Computed values

According to PBE, GaInMgO$_4$ (space group No. 74) has a hole effective mass (harmonic mean over directions) of 1.395 m_e and an energy relative to the composition-weighted average of MgGa$_2$O$_4$ and MgIn$_2$O$_4$ in their Fd$\bar{3}$m forms of 29.88 meV per atom.

According to PBEsol, a neutral iron vacancy defect (VFe) in FeOF (space group No. 31) (24-atom cell) has an average outward breathing displacement of the defect's nearest neighbours of 0.179 Å and a maximum host-atom displacement Δr$_{max}$ of 0.230 Å.

At the PBEsol+D3 level, MgCdGe2P4 (space group I-4) shows a hole effective mass (harmonic mean over directions) of 0.246 m_e, a polycrystalline shear modulus in the Voigt-Reuss-Hill approximation of 32.83 GPa, an E$_{Hill}$ of 85.92 GPa, a highest Γ-point phonon frequency of the simulation cell of 397.7 cm^-1, an energy relative to the composition-weighted average of CdGeP$_2$ and MgGeP$_2$ in their I$\bar{4}$2d forms of -0.782 meV per atom and a VRH Poisson's ratio of 0.308.

At the PBE level, the (11$\bar{2}$0) MoTaC$_2$ surface (space group No. 187) (8.9 Å film) shows a calculated energy gap of 0.0 eV.

At the PBEsol level, the (110) AgCo$_2$Ir surface (space group No. 47) (6.4 Å film) shows a calculated energy gap of 0.0 eV.

According to LDA, the (11$\bar{2}$0) AlGa$_3$N$_4$ surface (space group No. 156) (4.7 Å film) has an ionization potential of 5.8 eV.

According to revPBE, a neutral oxygen vacancy defect (VO) (3-fold site) in BiSc$_2$LaO$_6$ (space group No. 146) (30-atom cell) has a calculated largest energy gap near the Fermi level of 1.488 eV and a calculated E$_{LUMO}$ − E$_{HOMO}$ of 1.488 eV.

According to PBEsol, a tantalum-on-niobium substitution (TaNb) in NbHfCN (space group No. 160) (1 in 7) has a substitution energy E$_{sub}$ of -0.1 eV.

According to PBEsol, the (11$\bar{2}$0) BaSi$_2$ surface (space group No. 191) (12.3 Å film) has a γ$_{surf}$ of 0.5 J/m^2.

At the SevenNet-0 (machine-learned potential) level, the (101) Bi$_2$O$_2$Se surface (space group No. 139) (11.2 Å film) shows a γ$_{surf}$ of 0.4 J/m^2.

According to PBE, Mn2Fe3 (space group Immm) (remark: doubtful) has a heat of formation of 0.0 eV atom⁻¹.

According to PBEsol, a calcium-on-lithium substitution (CaLi) (next to 4 Bi and 4 Li) in cubic BiLi$_3$ (1 in 24) (remark: doubtful) has a substitution energy E$_{sub}$ of 0.7 eV.

At the MACE-MPA-0 (machine-learned potential) level, Al$_2$CuCo (space group No. 65) (remark: without LO-TO splitting) shows a highest phonon wavenumber at q = 0 (without LO–TO splitting) of 377 cm^-1.

According to PBE+D3(BJ), a freestanding sheet of ZrSSe (space group No. 156) (5 layers) (remark: doubtful) has an electron affinity of 5.3 eV.

According to PBEsol, a neutral Ge vacancy (next to 1 Ge and 3 Si) in SiGe (space group Ama2) (32-atom cell, Ge-rich) (remark: doubtful: a label or description may not fit the structure that was computed) has a defect formation energy of 2.4 eV.

According to HSE06@PBE, the (11-20) surface of CuPt-ordered AlGaAs2 (space group R3m) (6.1 Å film) has a calculated energy gap of 0.9 eV.